| compound | space group | system | method | remark | surface energy [J/m²] |
|---|---|---|---|---|---|
| Pd$_8$SnSb$_2$ | C2/m | (100)-oriented surface, t$_{film}$ = 13.8 Å | DFT (r2SCAN) | - | 0.97 |
| LuCuSi | P6$_3$/mmc | (11$\bar{2}$0)-oriented surface, t$_{film}$ = 6.1 Å | optB88-vdW | doubtful: it includes the strain energy of another functional's geometry | 1.81 |
| MgPd3Au3 | P63/m | (0001) surface, 9.3 Å film | PET-OMat-S (machine-learned potential) | - | 0.92 |
| Au$_5$Ag | P$\bar{6}$2m | (10$\bar{1}$0)-oriented surface, t$_{film}$ = 8.6 Å | EAM (force field) | - | 1.21 |
| CaZnAs | C2/m | (010) surface, 8.4 Å film | DFT (PBEsol) | - | 0.72 |
| ZnV$_2$O$_6$ | Amm2 | (110)-oriented surface, t$_{film}$ = 5.6 Å | MACE-MPA-0 (machine-learned potential) | - | 0.41 |
| Ag$_4$Al$_5$ | I4/mmm | (100)-oriented surface, t$_{film}$ = 12.8 Å | PET-OMat-S (machine-learned potential) | - | 0.77 |
| YPdGa$_2$ | Cmcm | (010)-oriented surface, t$_{film}$ = 10.0 Å | DFT (PBEsol) | - | 1.29 |
| ScAg$_2$Zn | P4mm | (110)-oriented surface, t$_{film}$ = 11.7 Å | DFT (r2SCAN) | - | 1.03 |
| La5Ag3 | P4/mmm | (110) surface, 8.0 Å film | HSEsol | doubtful: it includes the strain energy of another functional's geometry | 0.80 |
| Ir$_5$InGa$_4$ | P4/mmm | (101)-oriented surface, t$_{film}$ = 11.8 Å | DFT (r2SCAN) | - | 2.09 |
| K2PdS2 | Cmc21 | (010) surface, 11.5 Å film | hybrid DFT (HSE06) | - | 0.52 |